Computed values

According to PBE0-D3(BJ), gaseous AlH3(OMe2) has a r(Al-H) between the central atom and the ligand of 1.598 Å, a r(Al-O) between the central atom and the ligand of 1.982 Å, an IAO net atomic charge on the central aluminum atom of 0.57 e and a Bader partial charge on the Al centre of 2.29 e.
At the ωB97X-D3(BJ) level, gaseous AlH3(NCMe) (name: (acetonitrile)trihydridoaluminium) shows a distance from central Al to ligand H of 1.597 Å, an internuclear separation R(Al–N) of 2.050 Å, an angle subtended at Al by two H atoms of 118 degrees and a θ_H-Al-N of 99 degrees.
At the PBE0-D3(BJ) level, gaseous [AlH2(OEt)]2 shows a r(Al-H) between the central atom and the ligand of 1.587 Å, a shortest center-to-ligand Al-O distance of 1.845 Å, a max. Al-O bond length (central atom to ligand) of 1.848 Å, an IAO net atomic charge on the central aluminum atom of 0.91 e, a Bader partial charge on the Al centre of 2.37 e and an internuclear distance between the central atoms of 2.796 Å.
At the ωB97X-D3(BJ) level, the reactant adduct in the vapor-phase ligand-exchange step AlH(CH3)2 + SiH2Cl2 → Al(CH3)2Cl + SiH3Cl (singlet state) shows a distance between the Al and H atoms whose bond is broken in the reaction of 1.62 Å, a Mayer bond order of the Al–H bond broken in the reaction of 0.77, a distance between the Si and Cl atoms whose bond is broken in the reaction of 2.10 Å, a Mayer bond order of the Si–Cl bond broken in the reaction of 0.95, an Al–Cl separation for the bond created by the reaction of 2.50 Å and an Al–Cl Mayer BO (bond made in the reaction) of 0.34.
According to ωB97X-D3(BJ), gaseous AlHMeCl⁺ (doublet, cation of: chlorohydrido(methyl)aluminium) has a distance from central Al to ligand H of 1.556 Å, an internuclear separation R(Al–C) of 2.239 Å, an internuclear separation R(Al–Cl) of 2.022 Å, a θ_C-Al-Cl of 108 degrees, a θ_C-Al-H of 104 degrees and a θ_Cl-Al-H of 148 degrees.
According to ωB97X-D3(BJ), the formation of Al(CH3)2 and H2O from AlH(CH3)2 and OH via gas-phase abstraction has a r(Al–H) of the reacting bond in the first reactant of 1.59 Å, a Mayer bond index for the Al-H bond that reacts in the first reactant of 0.94 and an atomic charge of Al in the first reactant from Hirshfeld population analysis of 0.55 e.
According to ωB97X-D3(BJ), gaseous AlH2⁻ (singlet, anion of: aluminium dihydride) has a distance from central Al to ligand H of 1.693 Å and an angle subtended at Al by two H atoms of 95 degrees.
At the ωB97X-D3(BJ) level, the reactant complex of the gas-phase ligand exchange NbH3Cp2 + Al(CH3)3 → NbH2(CH3)Cp2 + AlH(CH3)2 (singlet state) shows an Al–H separation for the bond created by the reaction of 1.80 Å and an Al–H Mayer BO (bond made in the reaction) of 0.23.
At the ωB97X-D3(BJ) level, the transition state of the gas-phase abstraction AlH(CH3)2 + CH3 → Al(CH3)2 + CH4 (doublet path) shows an interatomic distance R(Al-H) of the cleaving bond of 1.65 Å, a Mayer bond order for the Al-H bond being cleaved of 0.66, a r_C–H (forming bond) of 1.51 Å and a Mayer bond order between the bond-forming C and H atoms of 0.33.
According to PBE0-D3(BJ), gaseous AlH(NMe2)2 has a r(Al-H) between the central atom and the ligand of 1.580 Å, a r(Al-N) between the central atom and the ligand of 1.777 Å, an IAO net atomic charge on the central aluminum atom of 1.00 e and a Bader partial charge on the Al centre of 2.35 e.
According to ωB97X-D3(BJ), gaseous AlH2(NEt2)⁺ (doublet, cation of: (diethylamido)dihydridoaluminium) has a distance from central Al to ligand H of 1.560 Å, an internuclear separation R(Al–N) of 1.926 Å, an angle subtended at Al by two H atoms of 139 degrees and a θ_H-Al-N of 111 degrees.
At the ωB97X-D3(BJ) level, the gas-phase ligand exchange AlH(CH3)2 + AlH3 → AlH2(CH3) + AlH2(CH3) shows a newly formed Al–H bond distance in the product of 1.59 Å, an Al-H Mayer BO (bond formed, product) of 0.95, a newly formed Al–C bond distance in the product of 1.95 Å, an Al-C Mayer BO (bond formed, product) of 1.07 and a net atomic charge of Al in the product from Hirshfeld population analysis of 0.52 e.
According to ωB97X-D3(BJ), the reactant complex of the gas-phase ligand exchange SiH3N(CH3)2 + Al(CH3)3 → SiH2(CH3)(N(CH3)2) + AlH(CH3)2 (singlet) has an Al–H separation for the bond created by the reaction of 3.24 Å and an Al–H Mayer BO (bond made in the reaction) of 0.00.
At the PBE0-D3(BJ) level, gaseous AlH2(OMe) shows a r(Al-H) between the central atom and the ligand of 1.584 Å, a r(Al-O) between the central atom and the ligand of 1.687 Å, an IAO net atomic charge on the central aluminum atom of 0.98 e and a Bader partial charge on the Al centre of 2.31 e.
At the ωB97X-D3(BJ) level, gaseous AlH2Me⁻ (doublet, anion of: dihydrido(methyl)aluminium) shows a distance from central Al to ligand H of 1.640 Å, an internuclear separation R(Al–C) of 2.021 Å, a θ_C-Al-H of 111 degrees and an angle subtended at Al by two H atoms of 111 degrees.
According to ωB97X-D3(BJ), gaseous AlH(NH2)2 (name: diamidohydridoaluminium) has a distance from central Al to ligand H of 1.578 Å, a distance from central Al to ligand N of 1.773 Å, a θ_H-Al-N of 120 degrees and an angle subtended at Al by two N atoms of 120 degrees.
According to ωB97X-D3(BJ), gaseous AlH(PH3)⁺ (doublet, cation of: hydrido(phosphine)aluminium) has a distance from central Al to ligand H of 1.577 Å, an internuclear separation R(Al–P) of 2.492 Å and a θ_H-Al-P of 105 degrees.
According to ωB97X-D3(BJ), gaseous AlH(SH) (name: hydrido(sulfanyl)aluminium) has a distance from central Al to ligand H of 1.595 Å, an internuclear separation R(Al–S) of 2.187 Å and a θ_H-Al-S of 114 degrees.
According to PBE0-D3(BJ), gaseous AlH2(hfac) (hfac: hexafluoroacetylacetonate) has a d(Al-H), central atom to ligand of 1.576 Å, a d(Al-O), central atom to ligand of 1.863 Å, a Knizia IAO charge on the central Al atom of 0.94 e and a Bader atomic charge at the Al centre of 2.37 e.
According to PBE0-D3(BJ), gaseous [AlH2(NEtMe)]2 has a r(Al-H) between the central atom and the ligand of 1.593 Å, a r(Al-N) between the central atom and the ligand of 1.961 Å, an IAO net atomic charge on the central aluminum atom of 0.75 e, a Bader partial charge on the Al centre of 2.33 e and an internuclear distance between the central atoms of 2.763 Å.
According to ωB97X-D3(BJ), gaseous AlH3(NEtMe2) (name: (ethyldimethylamine)trihydridoaluminium (DMEAA)) has a distance from central Al to ligand H of 1.606 Å, an internuclear separation R(Al–N) of 2.052 Å, a smallest H–Al–H bond angle of 115 degrees, a maximum bond angle θ(H-Al-H) of 117 degrees, a minimum H-Al-N angle of 99 degrees and a maximum H-Al-N angle of 104 degrees.
At the ωB97X-D3(BJ) level, gaseous AlH(nPr)⁻ (singlet, anion of: hydrido(propyl)aluminium) shows a distance from central Al to ligand H of 1.698 Å, a distance from central Al to ligand C of 2.055 Å and a θ_C-Al-H of 95 degrees.
At the ωB97X-D3(BJ) level, gaseous AlHBr2⁺ (doublet, cation of: dibromohydridoaluminium) shows an internuclear separation R(Al–H) of 1.542 Å, a distance from central Al to ligand Br of 2.280 Å, an angle subtended at Al by two Br atoms of 80 degrees and a θ_Br-Al-H of 140 degrees.
At the PBE0-D3(BJ) level, gaseous AlHCl2 shows a r(Al-H) between the central atom and the ligand of 1.561 Å, a r(Al-Cl) between the central atom and the ligand of 2.081 Å, an IAO net atomic charge on the central aluminum atom of 0.96 e and a Bader partial charge on the Al centre of 2.33 e.